Calculated properties

- gaseous Co(SiCl3), name: (trichlorosilyl)cobalt: ωB97M-V//ωB97X-D3(BJ) (remark: not checked against measurements; a ground state's spin is unsure) adiabatic ionization energy (the cation is rearranged) 7.99 eV, adiabatic electron affinity 1.51 eV, anion vertical detachment energy 1.71 eV
- HI_ads + O_ads → OH_ads + I_ads on nickel-terminated δ-Ni2Si(100) (lattice constants b < a < c): RPBE//rev-vdW-DF2 activation barrier from the separately adsorbed reactants 0.10 eV
- Nb1 Si2 in P6222, No. 180, H interstitial: r²SCAN + defect scattering theory (remark: not checked against measurements) residual resistivity in the dilute limit (averaged over directions) 3.07 μΩ cm per at.%, residual resistivity in the dilute limit (along a) 3.87 μΩ cm per at.%, residual resistivity in the dilute limit (along c) 1.46 μΩ cm per at.%
- sinoite (Si2N2O), N vacancy, net spin 0 μB at charge +3 and 1 μB at charge +2: r2SCAN meta-GGA (remark: the same atoms are lower as another defect; one charge is never the lowest (negative U); such energies were too low in their lab check) vertical emission energy if radiative (electron capture at charge +3) 2.70 eV, vertical photoionization energy (hole release from charge +3) 2.92 eV
- initially clean monoclinic HfO2(-111) with 0.8 O per nm² each replaced by 2 Cl, 1.31 nm² cell: HSE06//r²SCAN+rVV10 shift of the vacuum level from the unmodified surface (against the potential deep in the slab) 0.34 eV
- amorphous In-Ga-Zn-O (In:Ga:Zn = 1:1:2), O atom (bonded to 1 In, 1 Ga and 1 Zn at 1.87 to 2.10 Å), defect-free, quenched sample 6: LAK on r²SCAN geometries (remark: such values missed their lab check; a learned potential made the glass; the sign means little, as η is near 1) quadrupole coupling C_Q of ¹⁷O -4.17 MHz
- the aqueous cleavage of the Mo-O bond of MoO2(OH)-OMoO2OH (a cluster model of MoO3) by H2O2 (keeping its O-O bond), 3 further explicit waters, etchant at 1 mol/L, a path on which the metal first binds the new group: ωB97M-V/SMD//B3LYP-D4 (remark: this method missed its lab check; the metal has fewer neighbors than in many solids, so may react far more easily than its film; the metal may hold too few waters; ωB97M-V's barriers on metals are below measured ones; forms with a further bridge, which can be much lower, were left out) gas-phase electronic part of the Gibbs energy barrier at 25 °C -88.7 kJ/mol, continuum solvation part of the Gibbs energy barrier at 25 °C 70.0 kJ/mol, zero-point part of the Gibbs energy barrier at 25 °C 9.3 kJ/mol, thermal enthalpy part of the Gibbs energy barrier at 25 °C -6.6 kJ/mol, entropic (-TΔS) part of the Gibbs energy barrier at 25 °C 70.2 kJ/mol
- amorphous SiO2 with 4.1 OH per nm², reaction SiMe(NMe2)3 → SiC7H21N3(H)* (in which the surface's O-H bond parts, with what it took from the surface in brackets; SiMe(NMe2)3 = tris(dimethylamino)(methyl)silane), 1.45 nm² cell: optB88-vdW//r²SCAN+rVV10 (remark: not checked against measurements; one patch of a glass that a learned potential made; the reference surface relaxed to a lower form; the slab has a lower form) reaction energy (from the separated reactants to the adsorbed products) -1.78 eV
- Co in Fm-3m, free-standing 0.48 nm diameter [100] nanowire, 6 atoms per repeat, 300 K, current along the wire: DFT (PBEsol) (remark: not checked against measurements) ballistic conductance (Fermi level shifted by -0.2 eV) 3.44 G₀, ballistic conductance (Fermi level shifted by -0.1 eV) 3.12 G₀, ballistic conductance (Fermi level shifted by +0.1 eV) 3.16 G₀, ballistic conductance (Fermi level shifted by +0.2 eV) 4.09 G₀
- β-Ga2O3, H interstitial adjacent to a Ga vacancy, charge -2, at a 4-fold site of Ga, 4-fold site of Ga and a 4-fold site of Ga, C1 symmetry, local vibrational mode: the 2nd highest of 2, a bend or wag of H across its bond to O: r2SCAN meta-GGA isotope shift of the harmonic wavenumber (¹⁸O in place of ¹⁶O at an O 0.97 Å from the defect's H) -6.3 cm-1
- amorphous gallium-zinc oxide (1:5 Ga:Zn), O atom (neighbours Ga at 1.81 Å (which has 3 O), Zn at 2.00 Å (4 O), Zn at 2.01 Å (4 O), Zn at 2.16 Å (4 O); 2.85 Å from the defect) at an O vacancy (charge +1; the missing O was bonded to 2 Ga and 1 Zn; nearest metals Ga at 1.6 Å, Zn at 1.8 Å, Ga at 2.1 Å, Zn at 3.4 Å and Zn at 3.4 Å): LAK on r²SCAN geometries (remark: a learned potential made the glass; this form is never the stable one in HSE06) net s spin on the atom (in its PAW sphere) 0.003 electrons, net p spin on the atom (in its PAW sphere) 0.066 electrons
- the reaction cyclo[CCHCHCHCH]* → CHCHCHCHC* on Si-terminated PtSi(011) (axes b < a < c): harmonic transition-state theory on RPBE//rev-vdW-DF2 log10 of the forward rate constant in s⁻¹ (200 °C) -8.5, log10 of the forward rate constant in s⁻¹ (300 °C) -4.6, log10 of the forward rate constant in s⁻¹ (400 °C) -1.9